Computed values

Calculations on Sc2FeZn4Ge2 (I4/mmm) (on the lattice of Sc2FeAl4Ge2) with LDA yield a DOS within ~0.2 eV of E_F of 0.636 states/eV per atom, a spin polarization ratio near the Fermi energy of -39.47 % and a max. atomic spin moment m_s of 1.931 Bohr magnetons.